Calculated properties

Calculations on an H atom (neighbours Zn at 1.71 Å (which has 3 O), Zn at 1.85 Å (4 O); nearest O at 2.50 and 2.57 Å) with the most spin in its sphere at interstitial H (charge 0; as H on metal; nearest metals Zn at 1.7 Å, Zn at 1.9 Å, In at 2.7 Å, Ga at 2.9 Å and Ga at 3.1 Å) in melt-quenched amorphous InGaZnO4 (quench rate 270 K/ps) with r²SCAN (remark: a learned potential made the glass; the structure isn't a minimum in HSE06; this form is never the stable one in HSE06) yield a local s spin magnetization inside the PAW sphere of 0.164 electrons.